When a neutral vacant Zn site (site 1 of 2) in ordered Zr$_{2.5}$Ti$_{0.5}$Zn$_{2}$ [P4/mmm] (40-atom cell, μ$_{i}$ = μ$_{i}$(pure element)) is calculated with r²SCAN+SOC (remark: doubtful: it includes the strain energy of another functional's geometry), the formation energy is 1.83 eV.
When neutral interstitial Ti in Ti$_{5}$Pd [P4/mmm] (24-atom host supercell, Ti-rich regime) is calculated with HSE06 (remark: doubtful: it includes the strain energy of another functional's geometry), the formation energy is 3.19 eV.
We ran r2SCAN on a neutral vacant Sb site (next to 4 Al) in ordered Ga$_{0.5}$Al$_{0.5}$Sb [R3m] (32-atom cell, μ$_{i}$ = μ$_{i}$(pure element)) and found that its formation energy is 3.82 eV.
When a neutral vacant Sn site (12-fold site) in ZrV$_{6}$Sn$_{4}$ [C2/m] (33-atom cell, μ$_{i}$ = μ$_{i}$(pure element)) is calculated with HSE06 (remark: doubtful: it includes the strain energy of another functional's geometry), the formation energy is 3.74 eV.